DFT results

When orthorhombic intermetallic Au4AgGa (Cmmm, No. 65) is calculated with optB88-vdW (remark: doubtful: it includes the strain energy of another functional's geometry), the energy of formation is 0.0 eV per atom.

When LuSbO4 (I41/amd) is calculated with MACE-MPA-0+D3(BJ) (machine-learned potential), the energy of formation is -2.5 eV per atom.

We ran PBEsol on La2CrRu3P4 (P-4m2) and found that its energy of formation is -0.9 eV per atom.

We ran WC on tetragonal PdTa2O6 (palladium tantalum oxide) (P-421m, No. 113) (remark: doubtful: it includes the strain energy of another functional's geometry) and found that its energy of formation is -2.3 eV per atom.

When orthorhombic intermetallic ZrAu3 (Pmmn, No. 59) is calculated with SevenNet-0 (machine-learned potential), the energy of formation is -0.5 eV per atom.

When YNbNi2Sn2 (R3m) is calculated with r2SCAN, the energy of formation is -0.6 eV per atom.

We ran PET-OMat-S (machine-learned potential) on Ga5Al3P5As3 (Pm) and found that its energy of formation is -0.3 eV per atom.

We ran SevenNet-l3i5 (machine-learned potential) on tetragonal Sr2ZnF6 (strontium zinc fluoride) (I4/mmm, No. 139) and found that its energy of formation is -3.4 eV per atom.

When tetragonal Al2Cu2IrPtTi2 (P-4m2, No. 115) is calculated with PET-OMat-S (machine-learned potential), the energy of formation is -0.7 eV per atom.

We ran PET-OMAD-S (machine-learned potential) on rhombohedral InGa3Al3As7 (indium gallium aluminum arsenide) (R3m, No. 160) and found that its energy of formation is -0.3 eV per atom.

When triclinic AsSe4Tl3Zn (P1, No. 1) is calculated with HSE06, the energy of formation is -0.3 eV per atom.

When triclinic CaGeO7SiZr (P1, No. 1) is calculated with PBEsol, the energy of formation is -2.9 eV per atom.

We ran TM on rhombohedral Pb2MgSnS4 (lead magnesium tin sulfide) (R-3m, No. 166) (remark: doubtful: it includes the strain energy of another functional's geometry) and found that its energy of formation is -0.8 eV per atom.

We ran rev-vdW-DF2 on orthorhombic Se5Sn4Te3Zn4 (Cmm2, No. 35) (ordered, space group Cmm2, 42% unlike pairs) and found that its energy of formation is -0.4 eV per atom.

We ran OFR2 on Co4CdIn3 (P4/mmm) (remark: doubtful: it includes the strain energy of another functional's geometry) and found that its energy of formation is 0.2 eV per atom.

Experimentally, AgTe2Tl (phase not stated) has a formation enthalpy of -62.1 kJ/mol, or -0.161 eV/atom (298 K, EMF). We ran PBEsol on chalcopyrite AgTe2Tl and found that its energy of formation is -0.1 eV per atom.

We ran PBEsol on NaCuIn2Se4 (Aem2) and found that its energy of formation is -0.5 eV per atom.

We ran LDA on orthorhombic BaAgLiSe2 (barium silver lithium selenide) (Cmme, No. 67) (remark: doubtful: it includes the strain energy of another functional's geometry) and found that its energy of formation is -1.1 eV per atom.

We ran WC on hexagonal SrLiAs (strontium lithium arsenide) (P63/mmc, No. 194) and found that its energy of formation is -1.1 eV per atom.

We ran LDA on CdPb4Se3Te2 (Cm) (remark: doubtful: it includes the strain energy of another functional's geometry) and found that its energy of formation is -0.4 eV per atom.

We ran PBEsol on tetragonal AZTS (P-42m, No. 111) (ordered, space group P-42m, 33% unlike pairs) and found that its energy of formation is -0.2 eV per atom.

When InGaAlAs3 (P3m1) is calculated with WC (remark: doubtful: it includes the strain energy of another functional's geometry), the energy of formation is -0.3 eV per atom.

We ran r2SCAN on orthorhombic Hf2PdP (hafnium palladium phosphide) (Cmcm, No. 63) and found that its energy of formation is -0.9 eV per atom.

We ran HSE06 on trigonal intermetallic Ni2Cu7 (P-31m, No. 162) and found that its energy of formation is 0.1 eV per atom.